Computed values

Q: What does r2SCAN molecular dynamics give for the recoil ejection of Si(OH) from the surface of Si(111), with one OH on each top Si atom (kick along the outward normal to the group Si(OH) as a whole, which has 3 Si-Si bonds to the surface and whose Si lies 2.15 Å below the highest atom, 1.15 nm² cell at 0 K, one trajectory after a recoil of 7.871 eV)?
A: The magnetization integrated over the atomic spheres of the Si(OH) at 113.8 fs is 0.27 μ_B.